DFT results

An O atom (bonded to 1 In and 2 Ga; 3.67 Å from the defect) at an O vacancy (charge +2; the missing O was bonded to 1 In, 1 Ga and 2 Zn; nearest metals Zn at 2.1 Å, Zn at 2.3 Å, In at 2.5 Å, Zn at 3.0 Å and Ga at 3.1 Å) in amorphous InGaZnO4 (cooled at 3 K/ps) was studied in HSE06 on r2SCAN geometries (remark: such values missed their lab check; a learned potential made the glass; includes a lasting rearrangement of the glass), where its ¹⁷O quadrupolar coupling constant C_Q equals 5.57 MHz.
An O atom (bonded to 3 Ga and 1 Zn at 1.88 to 2.10 Å) in amorphous Ga-Zn oxide (Ga:Zn = 1:2) (defect-free, quenched sample 2) was studied in LAK on r2SCAN geometries (remark: such values missed their lab check; a learned potential made the glass), where its ¹⁷O quadrupolar coupling constant C_Q equals 2.07 MHz.
An O atom (bonded to 1 In, 1 Ga and 2 Zn; 2.93 Å from the defect) at an O vacancy holding one H (charge +1; as H on metal; the missing O was bonded to 1 In, 2 Ga and 1 Zn; nearest metals Ga at 1.8 Å, Zn at 1.9 Å, In at 2.6 Å, Ga at 2.9 Å and Ga at 3.3 Å) in amorphous In-Ga-Zn-O (In:Ga:Zn = 1:3:6) was studied in LAK on r2SCAN geometries (remark: such values missed their lab check; a learned potential made the glass; includes a lasting rearrangement of the glass), where its ¹⁷O quadrupolar coupling constant C_Q equals 2.23 MHz.
Within HSE06 on r2SCAN geometries, an O atom (bonded to 4 In; 3.84 Å from the defect) at interstitial H (charge -1; as a hydroxyl; nearest metals In at 2.6 Å, In at 2.6 Å, In at 2.8 Å, In at 2.9 Å and In at 3.0 Å) in amorphous In-Ga-Zn-O (In:Ga:Zn = 10:1:1) (remark: such values missed their lab check; a learned potential made the glass; it may ionize in a larger cell; metals trap two of the electrons, and in HSE06 such forms are almost never as stable as charge +1; includes a lasting rearrangement of the glass) is found to have a ¹⁷O quadrupolar coupling constant C_Q of 3.34 MHz.